Within PBEsol ΔSCF on r2SCAN+rVV10 geometries, a surface Cu atom (bonded to 9 Cu, and to O of the adsorbate; 0.1 Å above the adsorbate-free surface's top heavy atom) beside intact adsorbed BuPO3H2 on adsorbate-free Cu (111) facet (coverage 0.67 per nm²) (remark: its lab check passed, but had no case like this) is found to have a core-level Cu 2p3/2 binding energy (from the Fermi level, calibrated to one measured line) of 932.41 eV and a core-level Cu 2p3/2 binding-energy shift (relative to the substrate's own line) of -0.40 eV.